Calculated properties

SrMo6S8 (R-3, No. 148), substitutional bromine on the sulfur site (3-fold site), 1 in 16 / HSE06 hybrid DFT / DOS near EF (about ±0.4 eV): 0.341 states/eV per atom